Calculated properties

At the r2SCAN+rVV10//rev-vdW-DF2 level, CH2CO(ads) → CH2C(ads) + O(ads) on the Rh(111) surface (remark: not checked against measurements; the slab's lower magnetic state isn't used) shows a reaction energy with each species adsorbed separately of -0.36 eV.